First-principles data

At the r²SCAN level, tetragonal (P42/nmc) ZrO2 with Sn on 6.25% of the cation sites (clamped to the polar phase's (111) plane at -2% biaxial strain, in its own lowest orientation, one quasi-random Zr30Sn2O64 cell) (remark: the same calculation in r2SCAN+rVV10 missed its lab check; the tetragonal cell is distorted, and is tetragonal only on average; functionals disagree widely) shows an ε_r^S (static, mean) of 48.8, a static permittivity normal to the film at fixed strain, with its fourfold axis at about 55° to the film's normal of 72.5, a lowest principal clamped static permittivity ε^S of 16.4, a middle eigenvalue of the static dielectric tensor at fixed strain of 39.1 and a maximum principal static dielectric constant, strain-clamped of 91.0.

At the ωB97M-V/C-PCM//B3LYP-D4 level, the aqueous cleavage of the In-O bond of In(OH)2(H2O)-OSi(OH)3 (a cluster model of a silicate of In) by F⁻ (3 further explicit waters, etchant at 1 mol/L, a path on which the metal first binds the new group) (remark: this method missed its lab check; the change with temperature is unreliable; the metal has fewer neighbors than in many solids, so may react far more easily than its film; the metal may hold too few waters; ωB97M-V's barriers on metals are below measured ones; forms with a further bridge, which can be much lower, were left out) shows a base-10 logarithm of the per-bond Eyring rate in s⁻¹ at 80 °C and an etchant concentration of 1 mol L⁻¹ of 9.1.

According to LAK on r2SCAN geometries, a Ga atom (neighbours O at 1.83, 1.84, 1.85 and 1.92 Å; nearest metal Ga at 2.82 Å; 7.32 Å from the defect) at an O vacancy holding one H (charge 0; as H on metal; the missing O was bonded to 3 Ga; nearest metals Ga at 1.8 Å, Ga at 2.3 Å, Ga at 2.8 Å, Ga at 3.1 Å and Ga at 3.6 Å) in Ga2O3 in the amorphous phase (remark: a learned potential made the glass; this form is never the stable one in HSE06) has a l = 0 component of the spin population in the atom's PAW augmentation sphere of 0.003 electrons, a p contribution to the atom's net spin in its projector augmented-wave (PAW) sphere of 0.002 electrons and a n_d↑ − n_d↓ in the atom's PAW sphere of 0.000 electrons.

According to r2SCAN+rVV10, a C atom (bonded to 3 H and C; one of 2 alike) of intact adsorbed Ru(EtCp)2 on pristine AlN(10-10) (coverage 0.59 per nm²) (remark: partly dissociated, with a bond stretched by over 18%) has a C–H bond length of 1.09 Å, a C-C bond distance of 1.52 Å and a perpendicular height above the outermost heavy atom of the adsorbate-free substrate of 6.2 Å.

According to r2SCAN+rVV10, the reaction O-Y(MeCp)2* + H2O → O-Y(MeCp)(OH)* + MeCpH (co-reactant's ligand exchange; following O-H* + Y(MeCp)3 → O-Y(MeCp)2* + MeCpH; the grafted Y is bonded to one O and one OH of the surface) on hydroxylated bixbyite Y2O3(111), with 3.1 bridging OH per nm² (1.94 nm² cell) has a length of the newly formed Y-O bond in the product of 2.04 Å.

According to B3LYP-D4/C-PCM with 12 explicit outer waters, the aqueous [Sr(C2HO4)(H2O)6]⁺ ion (dodecahedral, singlet, ligand bound by 2 carboxyl O, protonated at carboxyl O; ligand, in any protonation state: oxalate) has an avg. d(Sr–O_carboxyl) of 2.643 Å, a Sr–water bond distance (avg.) of 2.647 Å, a no. of H-bonds donated to outer H₂O of 11 and a number of solute–outer water hydrogen bonds with the solute as acceptor of 5.

At the optB88-vdW//rev-vdW-DF2 level, H2 adsorbed on the Mo(321) surface precovered with 10.8 × 10^14 O atoms/cm² (1.11 nm² cell) (remark: the same calculation in rev-vdW-DF2 missed its lab check on clean surfaces) shows an adsorption energy E_ads (negative = bound) of -0.54 eV.

At the HSE06 on r2SCAN+rVV10 geometries level, N-doped HfS2 (P3̅m1), 2.08% N_S, 6.2×10²⁰ cm⁻³ (bulk layered crystal, periodic array of neutral dopants, at the undoped r2SCAN+rVV10 lattice, no spin-orbit coupling) (remark: not checked against measurements) shows a hole Fermi energy (E_v − E_F) with the acceptors replaced by host atoms and their holes compensated by jellium of 0.139 eV.

According to r2SCAN ΔSCF, the nearest metal to an H on metal at an O vacancy holding one H (charge -1; with two electrons trapped on metals) in amorphous InGaZnO4 (remark: not checked against measurements; a learned potential made the glass; most sites may ionize in a larger cell; some sites include a lasting rearrangement of the glass; most sites are probably less stable than at charge +1) has an In 3d XPS BE shift variability between sites where the probed atom is In (1 SD, n = 16) of 0.27 eV.

At the PBEsol on r2SCAN+rVV10 geometries level, a Pca2_1 Hf0.5Zr0.5O2 (111) slab in vacuum (6 cation layers) (polar axis c, Hf and Zr in alternate planes, 1×2 cell, with 2 × (OH⁻ added on the positive face and H⁺ added on the negative face), doped with 2 La for Hf and 1 O vacancy per 91 Å² cell, dopants in the middle layers) (remark: not checked against measurements) shows a dopant solution energy (source: hexagonal La2O3, sink: monoclinic HfO2) of 0.657 eV per La.

At the r²SCAN level, a Bi atom occupying an Al lattice site in IrAl [Pm-3m] (remark: not checked against measurements; the ideal crystal is unstable in this method) shows a defect formation energy of dissolved Bi, chemical potentials fixed by bulk Bi and bulk Al of 7.02 eV.

At the RPBE on rescaled rev-vdW-DF2 geometries level, outdiffusion of atomic hydrogen at the nickel/silicon-terminated NiSi(010) surface (axes b < a < c, the most weakly bound atom of an adsorbed layer of 10.4 H atoms/nm² (6 per cell), with the others left on the surface, from its most stable site up to 2.15 Å deep to that on the surface) (remark: not checked against measurements) shows an E_a (overall, without ZPE) of 0.20 eV.

According to r²SCAN, an In atom (bonded to 5 O; 3.64 Å from the defect) at an O vacancy with one H 4.4 Å away (charge -1; as H on metal; the missing O was bonded to 2 In and 2 Zn; the metals nearest to the vacant site are In at 1.8 Å, In at 2.0 Å, Zn at 2.2 Å, Zn at 3.2 Å and In at 3.5 Å) in amorphous In-Zn oxide (In:Zn = 2:1) (remark: such values missed their lab check, which had only other elements; a learned potential made the glass; the structure isn't a minimum in HSE06; it may ionize in a larger cell; metals trap two of the electrons, and in HSE06 such forms are almost never as stable as charge +1) has an indium-115 quadrupolar coupling C_Q of -249 MHz and an EFG tensor asymmetry of 0.84.

According to r²SCAN, C diffusion along the Σ11 (113)[1-10] symmetric tilt grain boundary in fcc Cu (remark: this method missed its lab check) has a C interstitial migration barrier along [1-10] of 1.34 eV and a C interstitial migration barrier along [33-2] of 1.42 eV.

According to r²SCAN, the V_O-2H complex in a-InGaZnO with In:Ga:Zn = 3:1:2 (mean over sites) (remark: a learned potential made the glass; not checked against measurements) has a ΔE‡ of the lowest-barrier H hop among metals, defect charge 0 of 0.68 eV.

At the DD-PBE0 on HSE06 geometries level, vanadium at the Zr position in m-ZrO2 (charge +2, spin 1/2, about C1 symmetry, nucleus: V with 6 O at 1.71 to 2.35 Å, part of the defect, 2.86 Å from the atom with the most spin) (remark: not checked against measurements; a lower, rearranged state exists) shows an eQV_zz/h (⁵¹V) of -4.32 MHz.

According to r²SCAN, a vacancy–H defect pair (Vac(B)–H(i)) in cubic BAs [#216] (charge -2, nearly C3v symmetry, local vibrational mode: the only one, mainly a stretch of As-H) (remark: the structure may be metastable in r2SCAN; may depend on the cell's size and k-points; the curve has a second well; the neighbours' giving way would lower it by roughly 1%) has a v = 0 → 1 transition wavenumber in this mode's one-dimensional anharmonic potential of 1802 cm^-1, a first overtone ν_02 (anharmonic) of 3320 cm^-1, an anharmonically corrected fundamental band position after H-to-D exchange of 1333 cm^-1, an anharmonic H/D frequency ratio of 1.352 and a percentage change in wavenumber from harmonic to anharmonic of -10.7 %.

According to r2SCAN+rVV10, the reaction BH3(g) → BH2* + H* (dissociative adsorption) at the two atoms of one dimer (bare Si and bare Si) on otherwise H-covered 2×1 surface of 3C-SiC(001) (1.52 nm² cell) has a length of the newly formed B-Si bond in the product of 1.89 Å and a length of the newly formed H-Si bond in the product of 1.48 Å.

At the r2SCAN on r2SCAN+rVV10 geometries level, a C atom (in a molecule with no bond to the surface; bonded to H, 2 C and Pt; one of 4 alike) of intact adsorbed Pt(MeCp)Me3 on bare NiAl(110) (coverage 1.08 per nm²) shows a Bader effective charge of carbon in the ground state of -0.13 e, a final-state Bader charge of C, including the core-hole charge of -1.23 e, a Bader electrons gained by the adsorbate upon core-hole creation (overestimates the charge transfer) of 0.36 and a spread of the C 1s initial-state shifts across like atoms (highest minus lowest) of 0.29 eV.

At the r2SCAN+rVV10//rev-vdW-DF2 level, atomic H adsorbed on Al-terminated θ-CuAl2(001) precovered with 10.9 H per nm² (1.83 nm² cell) (remark: the same calculation in rev-vdW-DF2 missed its lab check on clean surfaces) shows a formation energy relative to H2(g) of 0.22 eV.

At the r2SCAN with spin–orbit coupling + Boltzmann transport level, CaAu2 [#74] (remark: the same calculation in r2SCAN missed its lab check) shows an electron-phonon resistivity at 295 K along [100] of 10.2 micro-ohm cm, a phonon-limited electrical resistivity along b at 295 K of 18.9 micro-ohm cm, a ρ_c(295 K), phonon-limited of 12.9 micro-ohm cm and a directionally averaged electron-phonon resistivity at 295 K of 13.1 micro-ohm cm.

According to rev-vdW-DF2 with HSE06 band edges, Pd at the Hf position (Pd(Hf)) in ordered Hf0.5Zr0.5O2 [#65] (with the pure elements as reservoirs) (remark: not checked against measurements) has a defect formation energy E^f for a mid-gap Fermi level of 9.90 eV and a q minimizing the formation energy E_f(q) at E_F = E_g/2 above the VBM of -1 e.

At the ωB97X-D3(BJ) level, the gas-phase oxidative addition TaHCp2 + HBr → TaH2Cp2Br shows an entropy of reaction at 298 K and 1 bar of -173.7 J/(mol K) and a ΔZPE_rxn of 18.8 kJ mol⁻¹.

At the r²SCAN level, a Lu–Cu defect pair (Lu(Hf)–Cu(i)) in monoclinic HfO2 [#14] (charge +2) shows a Hf Bader charge (one atom, 4.5 Å from the defect center) of 2.66 e, an O Bader charge (one atom, 4.7 Å from the defect center) of -1.34 e and an O Bader charge (one atom, 5.2 Å from the defect center) of -1.34 e.